DFT results

PBEsol gives the band of the skeletal bend at B bonded to two F and Ru (mixed with the skeletal bend at Ru bonded to B and 9 Ru; the lower in wavenumber of 2 such; one mode per cell) at the reacting site before the step F* + BF2* → BF3 (earlier: BF3 dissociates at its bond to F) on bare (0001)-oriented Ru (supercell cross-section 1.0 nm²) (remark: such values missed their lab check in r2SCAN+rVV10) a band position (harmonic approximation) of 411 cm-1.
harmonic transition-state theory on optB88-vdW//rev-vdW-DF2 predicts that the RhCl(PF3)2 + Al → Rh(PF3)2 + AlCl reaction with all species adsorbed on Rh(211) (remark: the same calculation in rev-vdW-DF2 missed its lab check on barriers; a bond is so stretched that an adsorbate may be little more than its pieces; the barrier may be far too high, as the path may not begin at the reactant's lowest pose; only an estimate, as no saddle converged) has a log10 k_fwd (s⁻¹ per site, unit coverages) at 200 °C of 8.8, a log10 k_fwd (s⁻¹ per site, unit coverages) at 300 °C of 9.4 and a log10 k_fwd (s⁻¹ per site, unit coverages) at 400 °C of 9.9.
HSE06 (partly with r2SCAN force constants) + T-matrix gives a Ge atom occupying an Al lattice site in corundum (Al2O3) (charge state -3, Ge relaxed off-center) (remark: not checked against measurements; the defect's scattering is probably a little low; a weak resonance can come from the cell's size) a phonon frequency at the scattering resonance of 3.1 THz.
rev-vdW-DF2 on r2SCAN+rVV10 geometries gives one Au atom on free-standing monolayer 1T-PtSe2 with one Pt vacancy (remark: not checked against measurements; a trap on the path costs more to leave; leaving the opening costs more) a bottom-to-top penetration barrier (E_b) from the as-landed adsorbed state of 1.36 eV.
B2GP-PLYP-D3(BJ)//ωB97X-D3(BJ) gives the gas-phase ion-pair formation e⁻ + InMe2I → InMe2⁺ + I⁻ + e⁻ (remark: not checked against measurements) a 0 K thermochemical limit for the reaction of 6.10 eV.
PW6B95-D3(BJ)//ωB97X-D3(BJ) gives a ligand-transfer intermediate in the gas-phase reaction Ti(CH3)Cl3 + AlH3 → TiHCl3 + AlH2(CH3) (2S+1 = 1, both reactant-side and product-side bonds present) (remark: not checked against measurements) a 298 K enthalpy referenced to the isolated reactants of -51.0 kJ mol⁻¹.
r2SCAN gives an O atom (bonded to 4 In; 3.83 Å from the defect) at interstitial H (charge -1; as a hydroxyl; nearest metals Ga at 2.6 Å, Zn at 2.6 Å, Zn at 2.7 Å, In at 3.0 Å and Ga at 3.2 Å) in amorphous InGaZnO4 (remark: such values missed their lab check; a learned potential made the glass; it may ionize in a larger cell; metals trap two of the electrons, and in HSE06 such forms are almost never as stable as charge +1; includes a lasting rearrangement of the glass) an electric quadrupole coupling constant C_Q of the O-17 nucleus of -1.75 MHz and an asymmetry parameter η of the electric field gradient tensor of 0.65.
PBEsol ΔSCF on r2SCAN+rVV10 geometries gives a surface O atom (bonded to Si, and to B of the adsorbate; 0.3 Å below the adsorbate-free surface's top heavy atom) beside the adsorbed product of the step B-O-H* + Hf(NMe2)4 → B-O-Hf(NMe2)3* + HNMe2 (earlier: BCl3 binds at O-H and loses Cl as HCl, then H2O replaces the grafted group's Cl with OH, releasing HCl (twice)) on (101) surface of α-cristobalite SiO2 with a single-silanol density of 4.9 nm⁻² (coverage 0.61 × 10¹⁴ cm⁻²) (remark: its lab check passed, but had no case like this; the product may have lower forms) an E_B(O 1s) (adsorbate-free surface E_vac = 0, calibrated to one experimental line) of 537.91 eV and an oxygen 1s core-electron binding energy shift (ΔCEBE) from the same level in the substrate of -0.04 eV.
r2SCAN on HSE06 geometries gives S at a substitutional site adjacent to C at a substitutional site in diamond cubic Si (charge +1, spin 1/2, about C3v symmetry, nucleus: C with 3 Si at 1.91 Å, part of the defect and with the most spin) (remark: sensitive to the k-mesh) a spin-up minus spin-down electron count in the atom's Voronoi cell of 0.544 electrons.
HSE06 predicts that C on O's site in MgO in Fm-3m has a nearest-neighbor C-Mg distance (charge state 0) of 2.18 Å and a Δr(C) from the lattice site, q = 0 of 0.00 Å.
HSE06+D3(BJ)//r2SCAN+rVV10 gives a 6-atom W cluster on bare β-Si3N4(0001) (lowest form found, unreacted with the surface) (remark: the same calculation in r2SCAN+rVV10 missed its lab check; rests on an intact structure that is metastable against reacting with the surface; the program warned about an electronic state; the surface is metastable, as it has a lower form) an energy released per atom when isolated adatoms aggregate into the cluster (positive if exothermic) of -0.34 eV, an energy released per atom on forming the adsorbed cluster from free gas-phase atoms (positive if exothermic) of 6.51 eV and an E_4 + E_2 − E_N (adsorbed clusters, N the total number of atoms) of -0.73 eV.
PBEsol gives nonpolar layered hexagonal AlN in which the layers are held flat and scandium substitutes for 33.3% of the cations by filling neighboring basal layers in sequence (fully relaxed Al32Sc16N48 supercell) a lattice constant a of 3.468 Å and a unit-cell parameter c of 4.210 Å.